DFT results

## tetragonal AuCl6Cs2Cu (space group I4/mmm)
HSE results
computed minimum direct band gap: 0.88 eV
computed energy gap including spin-orbit interaction: 0.88 eV
computed E_g^dir (with SOC): 0.93 eV

## orthorhombic GaO6Tb3 (space group Cmc2_1)
HSE results
remark: 4f levels left out
computed minimum direct band gap: 5.47 eV

## rhombohedral Li6O6Pu (space group R-3m)
HSE results
computed minimum direct band gap: 2.94 eV

## Li4AlSbO6 (space group C2)
r²SCAN results
computed minimum direct band gap: 5.12 eV
computed energy gap including spin-orbit interaction: 4.93 eV